tetragonal La2Y2AlGa3 in P-4m2, tetragonal was studied in r2SCAN meta-GGA, where its volume equals 24.9 Å^3/atom.
Within DFT (PBEsol), the (100) surface of ZrRuAl in Cmcm (8.2 Å film) is found to have an electron work function of 4.42 eV.
Within PET-OMat-S (machine-learned potential), neutral antisite Nb on the Rh sublattice in tetragonal Nb2RhCo2 in P4/mbm, tetragonal (30 atoms per supercell, pure elements as reference) is found to have an E_form of 0.87 eV.
Within r²SCAN+SOC, Sb-site Ge in cubic Cu4InSb in F-43m, cubic (site fraction 1/4) (remark: doubtful) is found to have an energy of substitution of -0.03 eV.
Within r2SCAN meta-GGA, a (110) slab of schreibersite (Fe2NiP) (12.5 Å thick) is found to have a calculated band gap Eg of 0.00 eV.
TiNi4Al5 in P4/mmm was studied in PET-OMat-S (machine-learned potential) (remark: without LO-TO splitting), where its ω_max(Γ) equals 347 cm⁻¹.
Within r2SCAN meta-GGA, tetragonal Hf3V3Nb2Co4 in I4/mmm, tetragonal (remark: doubtful: it relaxed to a cell whose proportions differ from the given one's by over 8%) is found to have a N(E) within ~0.4 eV of EF of 0.720 states/eV per atom, a near-EF spin polarization of 24.23 %, a maximum spin magnetic moment on a single atom of 1.522 Bohr magnetons and a mixing energy relative to V3NbCo2 and Hf3NbCo2 in the P4/mmm structure of -7.010 meV per atom.
Ti8InPbSn2 in Imm2 was studied in r²SCAN-L, where its calculated band gap Eg equals 0.00 eV.
monoclinic ScSeS in C2/m, monoclinic was studied in DFT (PBEsol), where its N(E) within ~0.2 eV of EF equals 0.102 states/eV per atom.
Within vdW-DF-C09, Ba-site Y (site 3 of 4) in monoclinic Ba7In3O2 in P2/m, monoclinic (site fraction 1/14) is found to have a N(E) within ~0.4 eV of EF of 0.511 states/eV per atom.
Sb-site Sn in A15 Ti3Sb (site fraction 1/8) was studied in r²SCAN+rVV10, where its N(E) within ~0.4 eV of EF equals 1.399 states/eV per atom.
orthorhombic Y2ScIrGa3Sn2 in Amm2, orthorhombic was studied in HSE06 hybrid DFT, where its volume equals 21.0 Å^3/atom.
An ultrathin sheet of monoclinic ZrSnSe4 in P2/m, monoclinic (2-layer) was studied in vdW-DF-cx, where its N(E) within ~0.2 eV of EF equals 0.263 states/eV per atom.
Bi substituting for Re in Nb2WReSe8 in Pmm2 (1 in 4) was studied in r²SCAN+D3(BJ), where its a-axis length equals 3.436 Å, its lattice constant b equals 12.80 Å, its unit cell dimension c equals 5.926 Å, its average bond length at the dopant site (6 nearest neighbors) equals 2.838 Å and its volumetric strain based on volume per atom equals 2.940 %.
Within r2SCAN meta-GGA, the (010) surface of BaCaZn in C2/m (8.8 Å film) is found to have a N(E) within ~0.2 eV of EF of 1.029 states/eV per atom.
A (110) slab of zircon-type holmium vanadate (10.0 Å thick) was studied in DFT (PBEsol), where its ionisation energy equals 6.62 eV.
Cs-site Rb in orthorhombic cesium fluoroborate in Pnma, orthorhombic (site fraction 1/4) was studied in SevenNet-0 (machine-learned potential), where its energy of substitution equals 0.09 eV.
trigonal HfTiP in P31m, trigonal was studied in SCAN, where its N(E) within ~0.4 eV of EF equals 0.802 states/eV per atom.
monoclinic Rh4Co in C2/m, monoclinic was studied in SevenNet-l3i5 (machine-learned potential), where its volume equals 13.6 Å^3/atom.
A neutral vacant Hf site (site 1 of 2) in tetragonal Hf2Zr2TiN5 in I4mm, tetragonal (50 atoms per supercell, pure elements as reference) was studied in HSE06 hybrid DFT (remark: doubtful: it includes the strain energy of another functional's geometry), where its E_form equals 1.73 eV.
A (100) slab of orthorhombic VFePt2 in Pmmn, orthorhombic (8.6 Å thick) was studied in DFT (PBEsol) (remark: doubtful), where its calculated band gap Eg equals 0.00 eV.
A (100) slab of tetragonal Sr2Cu in I4/mmm, tetragonal (9.5 Å thick) was studied in PET-OMAD-S (machine-learned potential), where its surface energy γ equals 0.56 J/m^2.
Within HISS, a (110) slab of chalcopyrite CdSiSb2 (4.5 Å thick) is found to have a calculated lowest direct bandgap of 1.217 eV.
Within HSE06 hybrid DFT, monoclinic In2Ga3AlAs6 in P2, monoclinic is found to have a calculated largest energy gap near the Fermi level of 1.120 eV and a calculated HOMO-LUMO energy gap ΔEHL of 1.120 eV.